Calculated properties

- the gas-phase dissociative electron attachment e⁻ + PCl4 → PCl3 + Cl⁻: B2GP-PLYP-D3(BJ)//ωB97X-D3(BJ) (remark: not checked against measurements) reaction threshold energy from thermochemistry at 0 K -2.59 eV